{"formula": "In-Ga-Zn oxide (amorphous, 1:4:1 metal atomic ratio)", "case": "O atom (neighbours Ga at 1.81 Å (which has 4 O), Ga at 1.94 Å (6 O), Ga at 1.98 Å (5 O)), non-defective cell, melt-quench realization 1, spectrum broadened by 1 eV, photon energies calibrated using the experimental ZnO peak", "xc": "r2SCAN with a full core hole", "remark": "such values missed their lab check; a learned potential made the glass", "onset of the O K-edge absorption (where the cross-section reaches 0.25 Mb) [eV]": 532.48, "centroid of the O K-edge absorption (over 528 to 548 eV) [eV]": 538.85, "peak energy of the O K-edge absorption (1st of 3 peaks) [eV]": 534.6, "peak energy of the O K-edge absorption (2nd of 3 peaks) [eV]": 539.2, "peak energy of the O K-edge absorption (3rd of 3 peaks) [eV]": 540.9}
{"formula": "amorphous ternary oxide containing indium and gallium in a mole ratio of 1 to 2", "case": "O atom (neighbours Ga at 1.83 Å (which has 5 O), Ga at 1.90 Å (5 O), In at 2.23 Å (6 O)), non-defective cell, melt-quench realization 8, spectrum broadened by 1 eV, photon energies calibrated using the experimental ZnO peak", "xc": "r2SCAN with a full core hole", "remark": "such values missed their lab check; a learned potential made the glass", "onset of the O K-edge absorption (where the cross-section reaches 0.25 Mb) [eV]": 532.55, "centroid of the O K-edge absorption (over 528 to 548 eV) [eV]": 538.68, "peak energy of the O K-edge absorption (1st of 3 peaks) [eV]": 534.3, "peak energy of the O K-edge absorption (2nd of 3 peaks) [eV]": 536.6, "peak energy of the O K-edge absorption (3rd of 3 peaks) [eV]": 539.3}